DFT results

## amorphous P0.7Al0.3O2.2 in contact with GaN
r2SCAN with hybrid band edges results
remark: a learned potential made the glass
hole barrier: 1.409 eV

## P63/mmc CuAlO2(10-10) on Pm-3m SrTiO3(100)
r2SCAN+rVV10 results
work of separation: 0.91 J/m²
shortest distance across: 1.95 Å
interface dipole: 0.67 eV

## Ir(111) on top of MoO2(100) (tugarinovite structure)
r2SCAN+rVV10 results
spacing: 1.95 Å

## Pt(001) on top of SrHfO3(001) (orthorhombic perovskite structure)
r2SCAN+rVV10 results
spacing: 1.95 Å

## Ni(111) on top of Zr-terminated SrZrO3(101) (orthorhombic perovskite structure)
r2SCAN+rVV10 results
spacing: 2.09 Å

## amorphous HfO2 with a crystalline V3ZrN4 overlayer, with 7 O/nm² at the interface
r2SCAN results
remark: a learned potential made the glass
work function of the parted electrode: 5.529 eV

## Pm-3m LuPd(100)/I41/amd TiO2(112)
r2SCAN+rVV10 results
remark: this method failed a lab check: work of separation
work of separation: 2.60 J/m²

## Cu3Au(111) on top of WB(110) (α-MoB structure)
r2SCAN+rVV10 results
work of separation: 2.83 J/m²
work of adhesion (at most twice the metal's surface energy): 2.83 J/m²
spacing: 1.84 Å

## V3Ir on InP(001)
r2SCAN with HSE06 band edges results
remark: this method failed its lab check
electron barrier: 0.13 eV
hole barrier: 1.20 eV

## Fm-3m Ag(100) on Pnma LaYO3(100)
r2SCAN+rVV10 with HSE06 band edges results
remark: this method failed a lab check: a barrier's change between two metals on one substrate
electron barrier: 2.99 eV
hole barrier: 3.36 eV

## La(001) on N-ended Ta2N(11−21) (ε-Fe2N structure)
r2SCAN+rVV10 results
spacing: 1.50 Å

## Pnma Ir3Si4(100)/P-4m2 AlInAs2(001) [zincblende (100)]
r2SCAN+rVV10 with HSE06 band edges results
remark: this method failed a lab check: a barrier's change between two metals on one substrate
electron barrier: 0.68 eV
hole barrier: 0.72 eV

## F as an interstitial at the interface of NiSi(001) on Si(001), 1.12×10¹⁴ per cm²
r2SCAN results
remark: another sort of site lies lower; a nearly equal site gives another shift; an idealized interface; this method failed its lab check
electron barrier: 0.70 eV
hole barrier: 0.08 eV

## P3221 SiO2(01-11)/Pnma Sr3SiO(010)
r2SCAN+rVV10 with HSE06 band edges results
valence offset (film less substrate): -5.72 eV
conduction offset (film less substrate): 1.46 eV

## TaNi3–SiGe(001) interface
r2SCAN with HSE06 band edges results
remark: this method failed its lab check
electron barrier: 0.67 eV
hole barrier: 0.36 eV

## P63/mmc Nb4AlC3(0001)/Fddd SrN6(011)
r2SCAN+rVV10 results
shortest distance across: 2.03 Å
interface dipole: 0.58 eV

## Fd-3m LaMg2(100)/Fm-3m MgO(100)
r2SCAN+rVV10 with HSE06 band edges results
remark: this method failed a lab check: a barrier's change between two metals on one substrate
electron barrier: 2.31 eV
hole barrier: 4.39 eV

## OsB2–β-Ga2O3(001) interface
r2SCAN results
interface energy: 1.26 J/m²

## Cu(001) on top of HfO2(210) (polar orthorhombic hafnia structure)
r2SCAN+rVV10 with HSE06 band edges results
electron barrier: 2.69 eV

## amorphous HfO2 with a Re overlayer
r2SCAN results
remark: a learned potential made the glass; this method failed a lab check: effective work function on HfO₂
effective work function: 4.154 eV

## P63/mmc InGaO3(0001) on P4/nbm BaAl2Te4(100)
r2SCAN+rVV10 with HSE06 band edges results
valence offset (film less substrate): -2.75 eV
conduction offset (film less substrate): -1.46 eV

## Ir–InGaAs2(001) interface
r2SCAN results
interface energy: 1.10 J/m²

## K0.5Na0.5Ta0.25Nb0.75O3/SrSnO3 heterojunction, pseudomorphic on SrSnO3(001)
a dielectric-dependent hybrid + SOC results
remark: this method failed a lab check: barrier for electrons
electron barrier from the first layer into the second: 0.540 eV

## amorphous Al2O3 with a crystalline W3ZrN4 overlayer, with 4.5 O/nm² at the interface
r2SCAN with HSE06 band edges results
remark: a learned potential made the glass; doubtful
hole barrier: 3.479 eV

## Pt(111) on top of BeAl2O4(100) (olivine structure)
r2SCAN+rVV10 results
remark: this method failed a lab check: a work of adhesion's change between two substrates
work of separation: 1.52 J/m²
work of adhesion (at most twice the metal's surface energy): 1.52 J/m²
contact angle: 106 degrees

## vertical MoxW1−xTe2 (x = 0.5)/PtTeSe heterostructure of monolayers
r2SCAN+rVV10 with HSE06 band edges results
remark: this method failed a lab check: barrier for holes
hole barrier from the lower sheet into the upper: -0.479 eV

## BaHf0.5Sn0.5O3/LaScO3 on BaHf0.5Sn0.5O3(001)
a dielectric-dependent hybrid + SOC results
remark: this method failed a lab check: barrier for electrons
electron barrier from the first layer into the second: 0.034 eV

## In(101) on top of ZrSiO4(100) (zircon structure)
r2SCAN+rVV10 results
spacing: 2.29 Å

## P substituting for Si at the Mo(110)/4H-SiC(0001) interface, 0.61×10¹⁴ cm⁻²
r2SCAN results
remark: an idealized interface; this method failed its lab check on Si and Ge
shift of the electron barrier (doped less clean): -0.05 eV

## Fm-3m DyH2(111) on P63/m Si3N4(0001)
r2SCAN+rVV10 results
shortest distance across: 1.54 Å
interface dipole: -2.41 eV

## P63/mmc La(0001)/Fm-3m LiCl(100)
r2SCAN+rVV10 results
shortest distance across: 3.07 Å
interface dipole: 1.73 eV

## F-43m InAs(110)/Fm-3m ZrO2(110)
r2SCAN+rVV10 results
work of separation: 0.86 J/m²
shortest distance across: 2.06 Å
interface dipole: 1.50 eV